DFT results

compound	case	theory	remark	result
OH-terminated amorphous Al2O3 (7.2 OH nm⁻²)	Cl atom (in Cl2P; bonded to P; one of 2 alike) of reacted PCl3 (split into Cl2P (on O) and HCl (with H from the slab, with no bond to the surface)), θ = 0.90 nm⁻²	r2SCAN on r2SCAN+rVV10 geometries	one small patch, and a learned potential made the glass; the surface is metastable, as it has a lower form; other products may be lower	ground-state Bader charge of Cl -0.56 e; Bader charge on Cl in the core-hole state, including the charge of the hole 0.10 e; Bader electron gain ΔN of the adsorbate in response to core ionization (overestimates the transferred charge) 0.15; max–min spread in initial-state Cl 2p3/2 chemical shifts among like atoms 0.08 eV
a 3-atom Ir cluster on Al(111)	lowest form found, including any reaction with the surface	DFT (PBEsol)	the same calculation in r2SCAN+rVV10 missed its lab check; may include a change of the surface itself; it reacts with the surface, and a lower structure may well be missing	cluster binding energy per atom vs. separated adatoms on the surface (positive = bound) 1.79 eV; E/atom above the bulk metal -0.97 eV; binding energy per atom relative to free atoms (positive = bound) 9.35 eV
free-standing h-BN monolayer with an Ru adatom	-	dielectric-dependent range-separated hybrid r2SCAN	such values missed their lab check	transition level ε(1+/0) measured from the VBM 2.59 eV; charge-state transition energy E(+1/0) on the absolute vacuum scale -5.25 eV; transition level ε(0/1−) measured from the VBM 6.11 eV; charge-state transition energy E(0/-1) on the absolute vacuum scale -1.74 eV
a-InGaZnO4 (cooling rate 3 K/ps)	O atom (neighbours Ga at 1.86 Å (which has 4 O), Zn at 1.94 Å (4 O), In at 2.09 Å (5 O)), pristine, quenched model 1, 1 eV broadening, energies calibrated against the measured ZnO peak	r2SCAN with half a core hole	not checked against measurements; a learned potential made the glass	σ_peak (O K-edge absorption, 1st of 4 peaks) 0.99 Mb; O K-edge absorption cross section at the 2nd of 4 peaks 1.03 Mb; photoabsorption cross-section σ at the 3rd of 4 O K-edge peaks 0.55 Mb; σ_abs at the 4th of 4 O K-edge maxima 0.53 Mb
regular Si-Si bond with added H and OH near the interface of nitrided SiO2 on Si(001)	1.2 angstroms inside the silicon from interface 1	DFT (r2SCAN)	one site in one model; this method missed its lab check	length of the O-H bond, charge 0 0.964 angstrom; ω_e of the O-H stretch, charge state 0 3767 cm-1; anharmonic ν(O-H), q = 0 3595 cm-1; harmonic ω(O-D) at charge state 0 2742 cm-1; anharmonic O-D stretch wavenumber at charge state 0 2651 cm-1
periodically repeated stack of (001)-oriented TiO2 and HfO2 layers on a common anatase lattice	3 and 1 cation planes in turn, stress-free, space group C2, the ideal anatase cell's axes a ≤ b	DFT (PBEsol)	the same calculation in PBEsol on the r2SCAN+rVV10 structure missed its lab check	a-axis high-frequency permittivity ε_∞ 6.05; ion-clamped dielectric constant along b 6.05; ε^∞_cc 5.49
an O vacancy with added F near the interface of amorphous SiO2 on amorphous InGaZnO4 (model 2)	0.4 Å into the amorphous SiO2 from interface 1	HISS	one site in one model; one charge is only metastable; includes a wider rearrangement of the stack; the same calculation in HSE06 missed its lab check	(+1/0) charge transition level above the a-InGaZnO4 VBM 5.35 eV; (+1/-1) charge transition level above the a-InGaZnO4 VBM 4.36 eV
isolated Sn adatom on an unsupported SnO monolayer	-	dielectric-dependent range-separated hybrid r2SCAN	the defect holds the carrier little better than the perfect sheet does; a charge is only barely stable; such values missed their lab check	transition level ε(1−/2−) measured from the VBM 4.54 eV; transition level ε(1−/2−) measured down from the CBM 1.08 eV; charge-state transition energy E(-1/-2) on the absolute vacuum scale -2.52 eV
AlN (wurtzite), Mg content 16.7% and Si content 16.7% of cation sites	(0001) film, -1% biaxial strain, one Al32Mg8Si8N48 SQS, single-domain	DFT (LDA)	not checked against measurements	e33 1.39 C m⁻²; e31 -0.70 C m⁻²; e15 -0.43 C m⁻²; piezoelectric stress constant e31,f of a clamped thin film -1.13 C m⁻²
BH3 adsorbed on Rh(111) precovered with 1.9 acac per nm²	1.57 nm² cell, acac: acetylacetonate	optB88-vdW//rev-vdW-DF2	the same calculation in rev-vdW-DF2 missed its lab check on clean surfaces; the clean surface's cell may differ in width	shift in adsorption energy vs. the clean surface (positive if weaker) 0.08 eV
bare Ir(111) surface	C atom (in C14H17Ru; bonded to 3 H and C; 4.9 Å above the adsorbate-free surface's top heavy atom) of reacted Ru(EtCp)2 (split into C14H17Ru (on Ir) and H (on Ir)), θ = 0.98 nm⁻²	r2SCAN+rVV10	other products may be lower	bond distance R(C–H) 1.09 angstrom; d(C–C) 1.52 angstrom
wet-etch step in which aqueous NH2OH, reacting through its O, breaks the Si-O bond of SiF3-OSi(OH)3 (cluster model for SiO2)	3 extra explicit H2O, [etchant] = 1 M, associative alternative to the lowest pathway found	ωB97M-V/SMD//B3LYP-D4	this method missed its lab check	activation free energy at 25 °C (largest rise from the reactants or any earlier minimum) 51.9 kJ mol⁻¹